Calculated properties

| Crystal | Case | Theory | Si-H bond distance (bond to the leaving group) [Å] | Magnitude of the imaginary frequency ν‡ [cm^-1] | Length of the partially formed Si-F bond [Å] | ∠(forming bond, bond to LG) [°] |
|---|---|---|---|---|---|---|
| transition state in the aqueous cleavage of the Si-H bond of SiH(SiH3)2-H (a cluster model of silicon) by HF | no further explicit waters, etchant at 1 mol/L, direct path with no adduct; at this point: Si-F forms, Si-H breaks and H transfer | B3LYP-D4/C-PCM | 1.714 | 790 | 2.179 | 69 |